Simulation summary

SrZrO3 perovskite (1 Ga replacing Zr, 1 H interstitial, 8-f.u. cell), zero-stress geometry in P1, lowest-energy atomic arrangement found, axes chosen so that a_pc ≤ b_pc ≤ c_pc
functional: DFT (LDA)
remark: not checked against measurements; includes local shifts around the defects
avg. Zr polar shift ∥ a: 0.001 Å
site-averaged Zr polar displacement δ_b: 0.004 Å
polar displacement parallel to c averaged over zirconium sites: 0.017 Å